We ran r2SCAN+SOC on SnGeSe4 (P2/m, #10) ((100)-plane biaxial strain: +3%) and found that its electronic density of states near the Fermi level (within about 0.2 eV) is 0.160 states/eV per atom.

We ran DFT-PBEsol on Zn2Mn3O5 (I4/mmm, #139) and found that its electronic density of states near the Fermi level (within about 0.2 eV) is 0.294 states/eV per atom, its spin polarization around the Fermi energy is 19.56 % and its largest single-site spin moment (m_max) is 4.259 μB.

We ran DFT-PBEsol on TaReS3Se (P3m1, #156) and found that its electronic density of states near the Fermi level (within about 0.2 eV) is 0.720 states/eV per atom, its spin polarization around the Fermi energy is 6.23 % and its largest single-site spin moment (m_max) is 0.111 μB.

When InGaSb2 (R-3m) is calculated with DFT-r2SCAN, the electronic density of states near the Fermi level (within about 0.2 eV) is 0.555 states/eV per atom and the avg. Fermi velocity vF is 9.113 10⁵ m/s.

We ran DFT-r2SCAN on PdAuIn8 (C222, #21) and found that its electronic density of states near the Fermi level (within about 0.2 eV) is 0.419 states/eV per atom.

When PdFeCoNi (Pmmm, #47) is calculated with WC, the electronic density of states near the Fermi level (within about 0.2 eV) is 0.791 states/eV per atom, the avg. Fermi velocity vF is 3.293 10⁵ m/s, the spin polarization around the Fermi energy is -62.69 % and the largest single-site spin moment (m_max) is 2.913 μB.

When ThCr2Si2-type BaCo2As2 (I4/mmm, #139) is calculated with AM05, the electronic density of states near the Fermi level (within about 0.2 eV) is 0.741 states/eV per atom, the spin polarization around the Fermi energy is 19.07 % and the largest single-site spin moment (m_max) is 0.495 μB.

When PtNiGe2 (Pmn21) (+1% biaxial strain in the (001) plane, other dimensions held) is calculated with WC, the electronic density of states near the Fermi level (within about 0.2 eV) is 0.327 states/eV per atom, the E(ε) − E(0) is 3.225 meV per atom and the ⟨σ∥⟩ (tension positive) is 3.267 GPa.

When HfSeTe (P-6m2, #187) ((0001)-plane biaxial strain: -1%) is calculated with DFT (LDA) (remark: doubtful), the electronic density of states near the Fermi level (within about 0.2 eV) is 0.375 states/eV per atom.

When CeNi4Si (Cmmm, #65) ((001)-plane biaxial strain: -0.75%) is calculated with DFT-PBE (remark: doubtful), the electronic density of states near the Fermi level (within about 0.2 eV) is 0.989 states/eV per atom.

When Si5C4Ge (R3m, #160) is calculated with DFT (LDA) (remark: doubtful), the electronic density of states near the Fermi level (within about 0.2 eV) is 0.126 states/eV per atom.

When Sr2HfRuO6 (C2/m, #12) ((100) biaxial strain, ε∥ = +1%, ε⊥ = 0) is calculated with DFT-PBE, the electronic density of states near the Fermi level (within about 0.2 eV) is 0.268 states/eV per atom, the spin polarization around the Fermi energy is -98.80 % and the largest single-site spin moment (m_max) is 1.456 μB.

When cobalt(III) fluoride (R-3c, #167) is calculated with DFT-r2SCAN, the electronic density of states near the Fermi level (within about 0.2 eV) is 0.748 states/eV per atom, the spin polarization around the Fermi energy is -100 % and the largest single-site spin moment (m_max) is 3.143 μB. In the lab, CoF3 (R-3c) shows an ordered moment of 4.4 μB (rhombohedral VF3 type, for Co, neutron diffraction).

When ZrHfSe4 (P4/mmm) is calculated with DFT-PBEsol (remark: doubtful), the electronic density of states near the Fermi level (within about 0.2 eV) is 0.349 states/eV per atom.

We ran DFT (LDA) on CoNi2Cu3 (Cm, #8) and found that its electronic density of states near the Fermi level (within about 0.2 eV) is 1.390 states/eV per atom, its spin polarization around the Fermi energy is -71.98 % and its largest single-site spin moment (m_max) is 1.473 μB.

We ran revPBE on Ge2VSbTe5 (P3m1, #156) ((0001) biaxial strain, ε∥ = +1.6%, ε⊥ = 0) and found that its electronic density of states near the Fermi level (within about 0.2 eV) is 0.439 states/eV per atom, its spin polarization around the Fermi energy is 89.12 % and its largest single-site spin moment (m_max) is 2.180 μB.

We ran LAK on Hf2Ti2VN5 (I4/mmm) (remark: doubtful: the cells may be in different spin or electronic states, so their differences needn't come from the stated change) and found that its electronic density of states near the Fermi level (within about 0.2 eV) is 0.455 states/eV per atom.

We ran DFT (LDA) on Sc2CoRuO6 (C2/m, #12) and found that its electronic density of states near the Fermi level (within about 0.2 eV) is 0.519 states/eV per atom, its spin polarization around the Fermi energy is -83.16 % and its largest single-site spin moment (m_max) is 1.353 μB.

We ran DFT-PBE on A15 Ta3Si (Pm-3n, #223) and found that its electronic density of states near the Fermi level (within about 0.2 eV) is 1.080 states/eV per atom.

When TiMo (Pm-3m, #221) is calculated with DFT (LDA), the electronic density of states near the Fermi level (within about 0.2 eV) is 1.606 states/eV per atom and the avg. Fermi velocity vF is 4.385 10⁵ m/s.

When GdYTe2 (P-6m2, #187) ((11-20)-plane biaxial strain: +2.4%) is calculated with DFT-PBEsol (remark: doubtful), the electronic density of states near the Fermi level (within about 0.2 eV) is 1.168 states/eV per atom and the spin polarization around the Fermi energy is -42.09 %.

When Cr2SSe (P4mm, #99) (same cell size and shape as Fe2SSe) is calculated with DFT (LDA), the electronic density of states near the Fermi level (within about 0.2 eV) is 0.918 states/eV per atom, the avg. Fermi velocity vF is 2.371 10⁵ m/s, the spin polarization around the Fermi energy is 44.82 % and the largest single-site spin moment (m_max) is 0.428 μB.

We ran DFT-PBEsol on Hf2Zr3Pb (P-6m2) (on the lattice of Hf2Zr3Ga) and found that its electronic density of states near the Fermi level (within about 0.2 eV) is 0.719 states/eV per atom.

We ran DFT-PBEsol on ditantalum silicide (I4/mcm, #140) ((001)-plane biaxial strain: +1.5%) and found that its electronic density of states near the Fermi level (within about 0.2 eV) is 0.564 states/eV per atom, its E(ε) − E(0) is 8.817 meV per atom and its ⟨σ∥⟩ (tension positive) is 6.024 GPa.